## trigonal Cd4I5Cl [P3m1]
DFT-HSE06 results
calculated band gap: 2.65 eV